Simulation summary

[r2SCAN] monoclinic EuRuSi2 [P2_1/m, #11]: bulk modulus = 116 GPa